First-principles data

Task: estimate the r2SCAN on HSE06 geometries result for a Wᵢ center in alpha-aluminium oxide (charge +2, spin 1, about S6 symmetry, nucleus: O with 4 Al at 1.81 to 1.98 Å, 4.47 Å from the atom with the most spin, mean of 6 alike) (remark: in a test radical the isotropic part was over 25% off the all-electron value).
Answer: isotropic ¹⁷O hyperfine coupling a -0.40 MHz and axial ¹⁷O hyperfine coupling b (A∥ = a + 2b) -0.18 MHz

Q: What does HSE06 give for N on O's site next to interstitial H in cubic Y2O3 (space group Ia-3) (charge -1, spin 1/2, about C1 symmetry, nucleus: O with 4 Y at 2.21 to 2.28 Å, 4.42 Å from the atom with the most spin) (remark: this charge is never the stable one)?
A: The isotropic ¹⁷O hyperfine coupling a is -15.0 MHz, the axial ¹⁷O hyperfine coupling b (A∥ = a + 2b) is -3.47 MHz, the quadrupole coupling eQVzz/h of ¹⁷O is -0.90 MHz, the field-gradient asymmetry η is 0.87, the net spin on the atom (in its Voronoi cell) is 0.066 electrons and the net s spin on the atom (in its PAW sphere) is 0.002 electrons.

Task: estimate the r2SCAN on HSE06 geometries result for Nb on Hf's site next to interstitial F in monoclinic HfO2 (space group P21/c) (charge -1, spin 1/2, about C1 symmetry, nucleus: O with 2 Hf at 2.04 to 2.05 Å and 1 Nb at 2.09 Å, 2.09 Å from the atom with the most spin) (remark: in a test radical the isotropic part was over 25% off the all-electron value).
Answer: isotropic ¹⁷O hyperfine coupling a -1.84 MHz and axial ¹⁷O hyperfine coupling b (A∥ = a + 2b) -3.54 MHz

Task: estimate the PBEsol on HSE06 geometries result for the Ti_Ga–Si_Ga center in monoclinic gallia (charge +1, spin 1/2, on the Ga site with 4 O at a mean 1.84 Å and the Ga site with 6 O at a mean 2.00 Å, about Cs symmetry, nucleus: O with 2 Ga at 1.82 to 1.93 Å and 1 Ti at 2.00 Å, 2.0 Å from the atom with the most spin, mean of 2 alike).
Answer: isotropic ¹⁷O hyperfine coupling a 1.29 MHz, axial ¹⁷O hyperfine coupling b (A∥ = a + 2b) -1.77 MHz, quadrupole coupling eQVzz/h of ¹⁷O -3.67 MHz and net spin on the atom (in its Voronoi cell) 0.013 electrons

Task: estimate the HSE06 result for a Mo_Zn center in B4 zinc(II) oxide (charge +3, spin 1/2, about Cs symmetry, nucleus: O with 1 Mo at 1.79 Å and 2 Zn at 2.13 to 2.14 Å, 1.79 Å from the atom with the most spin).
Answer: isotropic ¹⁷O hyperfine coupling a 3.65 MHz, axial ¹⁷O hyperfine coupling b (A∥ = a + 2b) 2.00 MHz, quadrupole coupling eQVzz/h of ¹⁷O -0.72 MHz, field-gradient asymmetry η 0.66, net spin on the atom (in its Voronoi cell) -0.012 electrons and net s spin on the atom (in its PAW sphere) -0.001 electrons

Task: estimate the PBEsol on HSE06 geometries result for a Mn_Mg center in magnesia (space group Fm3̄m, #225) (charge 0, spin 5/2, about Oh symmetry, nucleus: O with 5 Mg at 2.06 to 2.11 Å and 1 Mn at 2.16 Å, 2.16 Å from the atom with the most spin, mean of 6 alike).
Answer: isotropic ¹⁷O hyperfine coupling a -8.98 MHz, axial ¹⁷O hyperfine coupling b (A∥ = a + 2b) -1.20 MHz, quadrupole coupling eQVzz/h of ¹⁷O -0.45 MHz and net spin on the atom (in its Voronoi cell) 0.079 electrons

Q: What does DD-PBE0 on HSE06 geometries give for the Hᵢ–B_Si center in hafnon (hafnium orthosilicate) (charge +1, spin 1/2, about C1 symmetry, nucleus: O with 1 B at 1.42 Å and 2 Hf at 2.15 to 2.22 Å, 2.49 Å from the atom with the most spin)?
A: The isotropic ¹⁷O hyperfine coupling a is -4.12 MHz, the axial ¹⁷O hyperfine coupling b (A∥ = a + 2b) is -6.75 MHz, the quadrupole coupling eQVzz/h of ¹⁷O is -4.15 MHz and the net spin on the atom (in its Voronoi cell) is 0.036 electrons.

Task: estimate the DD-PBE0 on HSE06 geometries result for a Hg_Ge center in rutile germanium oxide (space group P4₂/mnm, #136) (charge 0, spin 1, about D2h symmetry, nucleus: O with 2 Ge at 1.84 Å and 1 Hg at 2.06 Å, 2.06 Å from the atom with the most spin, mean of 2 alike).
Answer: isotropic ¹⁷O hyperfine coupling a -47.3 MHz, axial ¹⁷O hyperfine coupling b (A∥ = a + 2b) -16.7 MHz, quadrupole coupling eQVzz/h of ¹⁷O 9.21 MHz and net spin on the atom (in its Voronoi cell) 0.186 electrons

Task: estimate the r2SCAN on HSE06 geometries result for the V_O–Zr_La center in hexagonal lanthanum(III) oxide (charge -2, spin 3/2, on the O site with 4 La at a mean 2.39 Å, about C3v symmetry, nucleus: O with 1 Zr at 2.06 Å and 3 La at 2.41 to 2.61 Å, 2.61 Å from the atom with the most spin, mean of 3 alike) (remark: in a test radical the isotropic part was over 25% off the all-electron value).
Answer: isotropic ¹⁷O hyperfine coupling a -3.48 MHz and axial ¹⁷O hyperfine coupling b (A∥ = a + 2b) 1.27 MHz

Task: estimate the DD-PBE0 on HSE06 geometries result for a Re_Si center in quartz (silicon dioxide) (space group P3₂21, #154) (charge +1, spin 1, about C2 symmetry, nucleus: O with 1 Si at 1.66 Å and 1 Re at 1.82 Å, 1.82 Å from the atom with the most spin, mean of 2 alike).
Answer: isotropic ¹⁷O hyperfine coupling a -5.99 MHz, axial ¹⁷O hyperfine coupling b (A∥ = a + 2b) 5.82 MHz, quadrupole coupling eQVzz/h of ¹⁷O -5.11 MHz and net spin on the atom (in its Voronoi cell) 0.125 electrons

Q: What does DD-PBE0 on HSE06 geometries give for the N_O–Mo_In center in bixbyite indium sesquioxide (charge +1, spin 1/2, on the In site with 6 O at a mean 2.19 Å, about C1 symmetry, nucleus: O with 1 Mo at 2.00 Å and 3 In at 2.27 Å, 2.0 Å from the atom with the most spin)?
A: The isotropic ¹⁷O hyperfine coupling a is -2.65 MHz, the axial ¹⁷O hyperfine coupling b (A∥ = a + 2b) is -6.09 MHz, the quadrupole coupling eQVzz/h of ¹⁷O is 2.06 MHz and the net spin on the atom (in its Voronoi cell) is 0.048 electrons.

Q: What does HSE06 give for the W_Hf–Sr_Hf center in ordered Hf₀.₅Zr₀.₅O₂ (space group Pc, #7) (polar orthorhombic phase, Hf and Zr in alternate (001) planes, charge -2, spin 1, about C1 symmetry, nucleus: O with 1 W at 2.07 Å, 1 Hf at 2.13 Å and 1 Zr at 2.15 Å, 2.07 Å from the atom with the most spin)?
A: The isotropic ¹⁷O hyperfine coupling a is 2.03 MHz, the axial ¹⁷O hyperfine coupling b (A∥ = a + 2b) is 2.00 MHz, the net spin on the atom (in its Voronoi cell) is 0.063 electrons, the net s spin on the atom (in its PAW sphere) is -0.001 electrons and the net p spin on the atom (in its PAW sphere) is 0.011 electrons.

Q: What does r2SCAN on HSE06 geometries give for the Fᵢ–Nb_Zr center in monoclinic zirconium oxide (charge +1, spin 1/2, about C1 symmetry, nucleus: O with 3 Zr at 2.07 to 2.17 Å and 1 O at 2.25 Å, 2.25 Å from the atom with the most spin) (remark: a lower, rearranged state exists; in a test radical the isotropic part was over 25% off the all-electron value)?
A: The isotropic ¹⁷O hyperfine coupling a is -54.2 MHz and the axial ¹⁷O hyperfine coupling b (A∥ = a + 2b) is -32.6 MHz.

Q: What does r2SCAN on HSE06 geometries give for Y on Ti's site in rutile TiO2 (space group P42/mnm) (charge 0, spin 1/2, about C1 symmetry, nucleus: O with 2 Ti at 1.89 to 1.90 Å and 1 Y at 2.18 Å, 2.67 Å from the atom with the most spin) (remark: in a test radical the isotropic part was over 25% off the all-electron value)?
A: The isotropic ¹⁷O hyperfine coupling a is -5.75 MHz and the axial ¹⁷O hyperfine coupling b (A∥ = a + 2b) is -5.61 MHz.

Q: What does DD-PBE0 on HSE06 geometries give for Sc on Sn's site in rutile SnO2 (space group P42/mnm) (charge +1, spin 1, about C2v symmetry, nucleus: O with 2 Sn at 2.18 Å and 1 Sc at 2.27 Å, with the most spin, mean of 2 alike)?
A: The isotropic ¹⁷O hyperfine coupling a is -25.4 MHz, the axial ¹⁷O hyperfine coupling b (A∥ = a + 2b) is -65.4 MHz, the quadrupole coupling eQVzz/h of ¹⁷O is -13.8 MHz and the net spin on the atom (in its Voronoi cell) is 0.894 electrons.